formula & space group & functional & net spin moment [μB per atom] \\
\hline
Sr$_{3}$La(BO$_{3}$)$_{3}$ & R-3 & HSE06 & 0.00 \\